Computed values

Calculations on lithium magnesium bismuth arsenide (Li2Mg2BiAs) in P-4m2 with DFT (PBEsol) yield an elastic Debye temperature of 303.1 K.
Calculations on AlGe2Sb in I-42d with PET-OMat-S (machine-learned potential) yield an elastic Debye temperature of 291.4 K.
Calculations on Y2RhPd intermetallic in I4/mmm with DFT (PBEsol) yield an elastic Debye temperature of 267.4 K.
With DFT (PBEsol), we obtain for ordered Mg0.5Zn0.5Se in I-42d an elastic Debye temperature of 251.2 K.
With DFT (PBEsol), we obtain for TiWGe2Si2 in F222 an elastic Debye temperature of 481.5 K.
Calculations on ScGaSi2O7 in C2 with r2SCAN meta-GGA yield an elastic Debye temperature of 674.2 K.
With DFT (PBEsol), we obtain for yttrium manganese silicide (YMn2Si) in R3m an elastic Debye temperature of 445.0 K.
With HSE06 hybrid DFT, we obtain for barium lead strontium oxide (Ba2PbSrO4) in Cmmm an elastic Debye temperature of 309.3 K.
Calculations on yttrium zinc germanide (YZn2Ge2) in Cmcm with DFT (PBEsol) yield an elastic Debye temperature of 360.3 K.
Calculations on ZnCdSn2O6 in R3 with HSE06 hybrid DFT yield an elastic Debye temperature of 496.5 K.
Calculations on SrPt2In3 in Cmcm with DFT (PBEsol) yield an elastic Debye temperature of 212.1 K.
With DFT (PBEsol), we obtain for W6Ag intermetallic in C2/m an elastic Debye temperature of 327.6 K.
Calculations on barium hafnium zirconium oxide (Ba2Hf2ZrO8) in C2/m with r2SCAN meta-GGA yield an elastic Debye temperature of 332.0 K.
With PET-OMat-S (machine-learned potential), we obtain for Li6P2Te7Se in Pm an elastic Debye temperature of 149.6 K.
With MACE-MPA-0 (machine-learned potential), we obtain for Ag2Co2TeO6 in C2/m an elastic Debye temperature of 267.9 K.
Calculations on Mn3FeBC3 in Pm with MACE-MPA-0 (machine-learned potential) yield an elastic Debye temperature of 617.3 K.